r2SCAN predicts that the Tb-Co-In compound TbCoIn$_{2}$ (No. 51) has a ρ$_{calc}$ of 8.66 g/cm³, a ΔE vs. competing phases of 79 meV per atom and a total density of states (TDOS) at E$_{F}$ of 0.54 per eV per atom. r2SCAN predicts that Cu2NbO3 (P2/c) has a ρ$_{calc}$ of 6.21 g/cm³, a ΔE vs. competing phases of 50 meV per atom, a cohesive energy (E$_{coh}$) of 5.55 eV per atom and a total density of states (TDOS) at E$_{F}$ of 0.15 per eV per atom.